Computed values

[PBEsol] intermetallic MnAu₅Ni₆ (space group Pmm2, orthorhombic) (remark: doubtful): DOS within ~0.4 eV of E_F = 1.265 states/eV per atom, highest spin moment of any atom = 3.356 μB
[r²SCAN] NiAs-type aluminum phosphide, Al-site Mn (MnAl), site fraction 1/18: DOS within ~0.4 eV of E_F = 0.141 states/eV per atom, spin polarization near the Fermi level = 40.91 %, cell spin magnetic moment = 3.529 μB, highest spin moment of any atom = 3.586 μB
[r²SCAN] La9AlSn2 (space group P4/mmm), Pb substituting for Sn, 1 in 4: DOS within ~0.4 eV of E_F = 1.158 states/eV per atom
[TM] magnesium rhodium antimonide MgRhSb (space group F-43m, cubic): DOS within ~0.4 eV of E_F = 0.582 states/eV per atom
[HSE06] tantalum vanadium carbide Ta₅V₂C₇ (space group R-3m, rhombohedral), C-site P (P_C) (site 4 of 4), P doping level: 14.3%: DOS within ~0.4 eV of E_F = 0.334 states/eV per atom
[HSE06] intermetallic AgIn₆Au₅Sn₃ (space group P1, triclinic): DOS within ~0.4 eV of E_F = 0.302 states/eV per atom
[r²SCAN] cubic niobium carbide: DOS within ~0.4 eV of E_F = 0.345 states/eV per atom
[PBEsol] intermetallic Ag₆Al (space group C2/m, monoclinic), Ag-site Au (AuAg) (next to 11 Ag and 1 Al), site fraction 1/24: DOS within ~0.4 eV of E_F = 0.273 states/eV per atom